Computed values

Within HISS, the (100) surface of MgCoGe (space group P4/nmm) (9.6 Å film) is found to have a work function φ of 4.19 eV.
The (110) surface of CaRhN (space group P4/mmm) (12.6 Å film) was studied in r2SCAN+SOC (remark: doubtful), where its work function φ equals 3.50 eV.
the (110) CsCl-type AuSc surface (thickness t = 4.7 Å) was studied in r²SCAN, where its work function φ equals 3.71 eV.
Within GGA-PBEsol, the (110) surface of Ti4NiZn (space group P4/mmm) (6.3 Å film) is found to have a work function φ of 4.09 eV.
A (100)-oriented slab of Cu$_7$Ag (ca. 7 Å thick, outermost silver exchanged for rhodium) was studied in mBEEF, where its work function φ equals 4.57 eV.
the (100) monoclinic RuSrSi$_2$ surface (space group P2$_1$/m, No. 11) (thickness t = 9.0 Å) was studied in HSE12s, where its work function φ equals 2.40 eV.
Within BEEF-vdW, the (110) tetragonal CuNb$_2$Ti surface (space group P4mm, No. 99) (thickness t = 9.2 Å) is found to have a work function φ of 4.52 eV.
A (100) film of SrRhZn (about 9 Å thick (on the ordered crystal's own axes)) was studied in GGA-PBEsol, where its work function φ equals 3.17 eV.
the (001) monoclinic Sn$_2$Ag$_4$Ba$_3$ surface (space group C2/m, No. 12) (thickness t = 9.3 Å) was studied in MS-PBEl, where its work function φ equals 3.33 eV.
Within rVV10, a sheet of NbAsSe5 (space group P21/m) (1 layer) is found to have a work function φ of 4.94 eV.
Within HSE, a 2D slab of TaZr$_2$Se$_6$ is found to have a work function φ of 5.03 eV.
Within BEEF-vdW, a (11-20)-oriented slab of AuBa$_3$ (ca. 14 Å thick, outermost gold exchanged for palladium) is found to have a work function φ of 2.53 eV.
Within DFT-LDA, the (11-20) rhombohedral Ga$_4$BP$_4$Sb surface (space group R3m, No. 160) (thickness t = 5.7 Å) is found to have a work function φ of 4.85 eV.
A (110)-oriented slab of Cu$_2$RhHf$_3$ (t$_{film}$ ≈ 9 Å, surface ∥ parent {110}_cubic, outermost Cu → Ag) was studied in r²SCAN, where its work function φ equals 4.27 eV.
the (11-20) hexagonal SnNiMn surface (space group P6$_3$/mmc, No. 194) (thickness t = 8.6 Å) was studied in r2SCAN+rVV10, where its work function φ equals 4.66 eV.
the (10-11) hexagonal In$_3$Ti$_4$ surface (space group P6$_3$/m, No. 176) (thickness t = 7.8 Å) was studied in DFT-LDA, where its work function φ equals 4.15 eV.